Simulation summary

Within r²SCAN, the Zn_{Al} defect (site 2 of 2) in TaCo₄Al₃ [#139] (1 in every 12 substituted) is found to have an average DOS within approximately ±0.4 eV of the Fermi level of 0.407 states/eV per atom and a largest atomic spin magnetic moment of 0.775 μ_B. Within WC, the Au_{Hg} defect (4-fold site) in Cs₅Hg₁₉ [#87] (1 in every 19 substituted) is found to have an average DOS within approximately ±0.4 eV of the Fermi level of 0.366 states/eV per atom. LaY₃Si₄ [#8] was studied in r²SCAN+rVV10, where its average DOS within approximately ±0.4 eV of the Fermi level equals 0.571 states/eV per atom. The Ge_{In} defect in Ca₂Cu₃InGa₄ [#115] (1 in every 4 substituted) was studied in HSE, where its average DOS within approximately ±0.4 eV of the Fermi level equals 0.315 states/eV per atom. The Sn_{Al} defect in InAlTe₃ [#160] (1 in every 7 substituted) was studied in HSEsol, where its average DOS within approximately ±0.4 eV of the Fermi level equals 0.173 states/eV per atom. A neutral W-on-Ti antisite in TiTa2W5 [I4/mmm] (32-atom cell) was studied in SG4, where its average DOS within approximately ±0.4 eV of the Fermi level equals 0.736 states/eV per atom. Within TM, the Mo_{V} defect in VPd₆In [#123] (1 in every 4 substituted) is found to have an average DOS within approximately ±0.4 eV of the Fermi level of 0.618 states/eV per atom, a spin polarization near the Fermi level of 31.03 %, a net spin magnetization integrated over the cell of 3.62 μ_B and a largest atomic spin magnetic moment of 1.293 μ_B. Within HISS, the Au_{Ta} defect in AlB2-type tantalum diboride [#191] (1 in every 24 substituted) is found to have an average DOS within approximately ±0.4 eV of the Fermi level of 0.245 states/eV per atom.